Computed values

We ran HSE06 hybrid DFT on Ag1 Cu2 Sb1 Te4 (I4̄) and found that its heat of formation is -0.1 eV per atom.
When C1 Sc3 (R3̄m) is calculated with r2SCAN meta-GGA, the heat of formation is -0.4 eV per atom.
When Ag1 Rb3 Si4 (Pmmn) is calculated with r2SCAN meta-GGA, the heat of formation is -0.1 eV per atom.
We ran r2SCAN+rVV10 on orthorhombic LaTaO₄ and found that its heat of formation is -3.6 eV per atom.
When O12 Os1 Pr6 (R3̄) is calculated with r2SCAN meta-GGA, the heat of formation is -3.1 eV per atom.
We ran r2SCAN+rVV10 on As4 Ca5 P4 (C2/m) and found that its heat of formation is -1.1 eV per atom.
We ran r2SCANh on O9 Sr3 W2 (C2/c) and found that its heat of formation is -2.9 eV per atom.
We ran r2SCAN+rVV10 on Sn5SbTe4 (I4/m) and found that its heat of formation is -0.2 eV per atom.
We ran DFT (PBEsol) on Au3 Pd4 (Immm) and found that its heat of formation is -0.1 eV per atom.
When Pt2PdSi (C2/m) is calculated with r2SCAN meta-GGA, the heat of formation is -0.5 eV per atom.
We ran r2SCAN+rVV10 on Cu1 Ir1 S4 Sn1 (Imma) and found that its heat of formation is -0.6 eV per atom.
We ran r2SCANh on Zn3TeS2 (Cc) and found that its heat of formation is -0.8 eV per atom.